We ran PBEsol on Ti4Ru5Ni intermetallic (P4/mmm, tetragonal) and found that its density of states within about 0.4 eV of the Fermi level is 0.757 states/eV per atom, its spin polarisation near the Fermi level is -13.26 % and its largest spin moment on one atom is 0.602 μB.
We ran RPBE+D3 on Bi2Sb2Se3Te3 (Cm) (remark: doubtful: the gap is so narrow that the bands may be inverted) and found that its mean electron effective mass is 0.14 electron masses.
When ordered InAs0.75Sb0.25(11-20) surface (P3m1, trigonal) (8.9 Å film) is calculated with PBE+D3(BJ) (remark: doubtful: it includes the strain energy of another functional's geometry), the surface energy is 0.54 J/m².
When the (110) surface of L10 CoPt (P4/mmm) (9.5 Å film) is calculated with PBE, the work function is 5.05 eV.
When an atomically thin sheet of 2H-tin(IV) sulfide (P-3m1, trigonal) (4 layers) is calculated with PBE+D3(BJ), the cleavage energy is 0.33 J/m².
When ordered In0.5Ga0.5P(11-20) surface (P3m1, trigonal) (4.0 Å film) is calculated with PBEsol, the surface energy is 0.55 J/m².
We ran rev-vdW-DF2 on an atomically thin sheet of ordered InTe0.5Se0.5 (R3m, rhombohedral) (1 layer) and found that its formation energy is -0.33 eV per atom.
We ran GLLB-SC on Mg2PCl (P-6m2, hexagonal) and found that its mean electron effective mass is 0.37 electron masses.
When the (100) surface of MgScSe2I (I-4m2) (4.3 Å film) is calculated with rev-vdW-DF2, the calculated band gap is 1.68 eV.
When praseodymium (Pr) (P63/mmc, hexagonal) is calculated with PBEsol, the density of states within about 0.2 eV of the Fermi level is 6.059 states/eV per atom, the mean Fermi velocity is 1.110 10⁵ m/s, the spin polarisation near the Fermi level is 70.99 % and the largest spin moment on one atom is 1.755 μB. In the lab, Pr (α-dcph, P63/mmc) shows an ordered moment of 0.36 μB (for Pr).
We ran LAK on SnSi5Ge6 (Pm, monoclinic) (remark: doubtful: it includes the strain energy of another functional's geometry) and found that its formation energy is 0.09 eV per atom.
We ran r2SCAN+D3(BJ) on a neutral K vacancy in K2GeAs2 (Ibam) (30-atom cell, from the pure elements) (remark: doubtful: it includes the strain energy of another functional's geometry) and found that its formation energy is 2.40 eV.
We ran PBE+D3 on the (11-20) surface of GeSiCSn (P3m1) (7.4 Å film) and found that its ionization potential is 4.50 eV.
When an atomically thin sheet of ordered FeS0.5Se0.5 (P4mm, tetragonal) (3 layers) is calculated with rev-vdW-DF2 (remark: doubtful), the cleavage energy is 0.41 J/m².
We ran PBEsol on a substitutional sulfur impurity at the phosphorus site in Al2Ga2N3P (P3m1, trigonal) (1 in 4) and found that its substitution energy is -0.75 eV.
We ran rev-vdW-DF2 on PtPdSe4 (platinum palladium selenide) (P21/c, monoclinic) (remark: doubtful) and found that its lattice constant b is 7.784 Å.